the reaction MoO2(acac)2* → MoO(acac)2* + O* on Mo(110) precovered with 9.1 H per nm² (1.75 nm² cell, acac: acetylacetonate) was studied in harmonic transition-state theory on r2SCAN+rVV10//rev-vdW-DF2 (remark: the same calculation in rev-vdW-DF2 missed its lab check on clean surfaces' barriers; the barrier may be too high, as the path starts above the reactants' lowest state; only an estimate, as no saddle converged; may be too fast, as any rise to the separated fragments isn't counted), where its log10 k_fwd (s⁻¹) at 200 °C equals 5.6, its log10 k_fwd (s⁻¹) at 300 °C equals 6.9, its log10 k_fwd (s⁻¹) at 400 °C equals 7.7 and its decadic logarithm of the reactive sticking coefficient at 300 °C in the absence of blocking by the layer equals 0.0.
Within harmonic transition-state theory on optB88-vdW//rev-vdW-DF2, the reaction CCOH* → CCO* + H* on Ru(0001) (remark: the same calculation in rev-vdW-DF2 missed its lab check on barriers) is found to have a log10 k_fwd (s⁻¹) at 200 °C of 4.1, a log10 k_fwd (s⁻¹) at 300 °C of 5.7, a log10 k_fwd (s⁻¹) at 400 °C of 6.9 and a 300 °C reverse rate constant per site at unit coverages, log10(k/s⁻¹) of -2.2.
Within harmonic transition-state theory on optB88-vdW//rev-vdW-DF2, the reaction Rh(CH2CHCHCH2)(Cp)* + O* → Rh(CH2CHCCH2)(Cp)* + OH* on Rh(111) (remark: the same calculation in rev-vdW-DF2 missed its lab check on barriers) is found to have a base-10 logarithm of the per-site forward rate constant in s⁻¹ at 200 °C and unit coverages of -2.7, a base-10 logarithm of the per-site forward rate constant in s⁻¹ at 300 °C and unit coverages of -0.1, a base-10 logarithm of the per-site forward rate constant in s⁻¹ at 400 °C and unit coverages of 1.8 and a 300 °C reverse rate constant per site at unit coverages, log10(k/s⁻¹) of -3.4.
Within harmonic transition-state theory on rev-vdW-DF2, the reaction (EtCp)* + O* → cyclo[C(CHCH3)CHCHCHCH]* + OH* on Ir(111) (remark: this method missed its lab check on barriers; the barrier may be too low, as DFT didn't follow the whole path) is found to have a base-10 logarithm of the per-site forward rate constant in s⁻¹ at 200 °C and unit coverages of 3.0, a base-10 logarithm of the per-site forward rate constant in s⁻¹ at 300 °C and unit coverages of 4.8, a base-10 logarithm of the per-site forward rate constant in s⁻¹ at 400 °C and unit coverages of 6.0 and a 300 °C reverse rate constant per site at unit coverages, log10(k/s⁻¹) of 2.2.